First-principles data

- Bi2SbAs (R3m): r2SCAN+rVV10 formation energy -0.01 eV atom⁻¹
- Sn4TeSe3 (Pm): hybrid DFT (HSE06) calculated band gap 0.86 eV
- TaW2C2 (R-3m): DFT (r2SCAN) V/N 11.9 Å^3/atom
- ZnSiO3 (P21): DFT (r2SCAN) ion-clamped dielectric constant (r²SCAN) 2.69